francium rubidium sulfide FrRbS₂ [Imm2] by r²SCAN+rVV10 => S–S nearest-neighbor distance 2.12 angstrom, minimum rubidium–sulfur bond distance d_min 3.35 angstrom, minimum francium–sulfur bond distance d_min 3.42 angstrom
CrV2O5 [Cc] by r²SCAN+U => μ_0M_s 0.86 T
K2EuIO6 [Fm-3m] by r²SCAN shifted to the HSE06 gap => zero-frequency electronic refractive index 1.84, electronic contribution to the dielectric constant 3.37, real part of the complex refractive index at 589 nm 1.90, V_d 11, direct absorption onset at α = 1 μm⁻¹ 3.00 eV, calculated absorption onset energy minus bandgap 0.23 eV
V-Co compound VCo₈ [I4/mmm] by r2SCAN => unscreened Drude plasma frequency ħω_p 4.77 eV, smallest eigenvalue of the unscreened plasma frequency tensor 4.52 eV, lowest plasmon energy 12.13 eV, plasmonic FOM (−Re ε/Im ε) at 633 nm 0.34, solar absorptance at zero transmittance 33 %, luminous transmittance T_lum for a 10 nm thin film 17 %
CdHPO₃ [R3̄] by HSE06 => calculated E_g^dir 5.58 eV, calculated energy gap including spin-orbit interaction 5.29 eV
C₅H₁₀Cl₂O₂ [Cc] by r²SCAN + SOC => SOC-induced valence-band spin splitting 0.00 meV, spin-splitting energy ΔE (CB) 1 meV
Pd-Au-Sn compound Pd₄Au₂Sn [P1], Mössbauer hyperfine parameters of 119Sn by r2SCAN => average isomer shift relative to CaSnO₃ or SnO₂ 1.67 mm/s
ordered ZrI₁.₅Cl₁.₅ [P6̄2m] by r²SCAN + SOC => SOC-induced valence-band spin splitting 3 meV, spin-splitting energy ΔE (CB) 6 meV
potassium yttrium silver sulfide KY₂AgS₄ [Cmcm] by r2SCAN => ΔE_f -1.9 eV per atom
Nb₁₀Si₆B [P3̄1m] by r2SCAN => density of states at the Fermi level 0.39 per eV per atom
calcium nickel titanium oxide Ca₃NiTiO₆ [R3̄c] by r²SCAN+U => m*_DOS (electrons) 15 mₑ, effective density of states in the conduction band at 300 K 1.4e+21 per cm³, energy offset of the next same-spin conduction band 0.00 eV, energy of the opposite-spin conduction band minimum above the CBM 0.37 eV, hole effective mass m_h* 7.1 mₑ, hole DOS effective mass 12 mₑ
scandium manganese phosphide ScMnP [Pnma] by r2SCAN => average Bader charge of Sc 1.51 e, average Bader charge of Mn 0.29 e, average Bader charge of P -1.80 e
Zr-Ni-Rh compound ZrNiRh₂ [P4/mmm] by r2SCAN => electric field gradient V_zz at Zr -0.41 ×10²¹ V/m², η_Q(Zr) 0.00, absolute value of eQV_zz/h at the zirconium nucleus 1.76 MHz, highest nuclear quadrupole resonance frequency of zirconium 0.529 MHz, electric field gradient V_zz at Ni 0.00 ×10²¹ V/m², electric field gradient V_zz at Rh -6.45 ×10²¹ V/m²
Mn2Rh [Cmcm] by r2SCAN => largest sphere-integrated spin magnetic moment 3.78 μB
HoUSe4 [C2/m] by r²SCAN+rVV10 shifted to the HSE06 gap => 589 nm refractive index along an indicatrix axis inclined at 4° to a 2.96, refractive index at 589 nm for light polarized along b 3.46, refractive index approximately perpendicular to (001) at a wavelength of 589 nm 3.71
thallium indium aluminum chloride TlInAl₂Cl₈ [R3̄] by r²SCAN+rVV10 => calculated minimum direct band gap with spin-orbit coupling 4.11 eV
strontium calcium antimonide SrCaSb [I4/mmm] by r²SCAN+rVV10 => energy spacing of the two uppermost valence bands 1.69 eV
Y-Nb-Al compound YNbAl₄ [F4̄3m] by r2SCAN => elastic constant C11 234 GPa, elastic constant C12 52.7 GPa, elastic constant C44 81.1 GPa
gadolinium nickel carbide GdNiC₂ [Amm2] by r2SCAN => K_0 161 GPa
V-Fe-Ru compound V₅FeRu₄ [P4/mmm] by r2SCAN => unscreened Drude plasma frequency ħω_p 4.84 eV, smallest eigenvalue of the unscreened plasma frequency tensor 4.18 eV, lowest plasmon energy 10.96 eV, solar absorptance at zero transmittance 37 %, luminous transmittance T_lum for a 10 nm thin film 13 %, width of the photon-energy range with hyperbolic dispersion 0.00 eV
HfNbSe4 [P2/m] by r²SCAN+rVV10 => absolute value of eQV_zz/h at the niobium nucleus 44.4 MHz, highest nuclear quadrupole resonance frequency of niobium 7.34 MHz
Fe-Ir-Cu compound FeIr₂Cu [R3̄m] by r2SCAN => minimum iron–iridium bond distance d_min 2.60 angstrom, minimum iridium–copper bond distance d_min 2.65 angstrom
CrI₂·2H₂O [C2/m] by HSE06 => calculated E_g^dir 2.59 eV, calculated energy gap including spin-orbit interaction 2.42 eV
CaRu6As4 [P-6m2] by r2SCAN => 3d-projected local density of states at the Fermi level per eV per calcium atom 0.14, 4d-projected local density of states at the Fermi level per eV per ruthenium atom 0.66, 4s-projected local density of states at the Fermi level per eV per arsenic atom 0.040, 4p-projected local density of states at the Fermi level per eV per arsenic atom 0.12
Mn-Au-Sn compound MnAuSn₂ [P3̄m1], Mössbauer hyperfine parameters of 119Sn by r2SCAN => δ_IS (Sn, rel. to CaSnO₃ or SnO₂) 2.12 mm/s, QS(Sn) -0.68 mm/s, electric field gradient V_zz at Sn 8.21 ×10²¹ V/m², η_Q(Sn) 0.00
CsMnCr(CN)6 [F-43m] by r2SCAN => net magnetic moment μ 0.1 μB per atom
C₂₀H₂₈Na₂O₂₆Zn [C2/m] by r²SCAN+rVV10 => a-axis hole effective mass 1.5 mₑ
titanium manganese antimonide TiMnSb [Pnma] by r2SCAN => ΔE_f -0.4 eV per atom
potassium terbium erbium selenide K₄Tb₃ErSe₈ [R3̄m] by r²SCAN+rVV10 => effective mass of electrons 0.56 mₑ
C₁₃H₁₁NNiO₆ [P1̄] by r²SCAN+rVV10 => N 2p PDOS per atom integrated over occupied states 3.5, occupied N 2p band center relative to the valence band maximum -4.94 eV, H 1s PDOS per atom integrated over occupied states 0.6, occupied H 1s band center relative to the valence band maximum -6.71 eV, Ni 3d PDOS per atom integrated over occupied states 8.2, occupied Ni 3d band center relative to the valence band maximum -1.17 eV
Mg-Rh-Sn compound Mg₃Rh₂Sn₂ [R3̄m] by r2SCAN => ρλ along the worst axis 75.8 ×10⁻¹⁶ Ω m²
cesium silver antimonide Cs₃Ag₃Sb₂ [R3̄m] by r²SCAN+rVV10 => Sb 5p PDOS per atom integrated over occupied states 4.4, occupied Sb 5p band center relative to the valence band maximum -1.05 eV